Simulation summary

tetragonal Ag2HgSnS4 [I-42m] / DFT (r2SCAN) (remark: without LO-TO splitting) / top optical phonon 335 cm⁻¹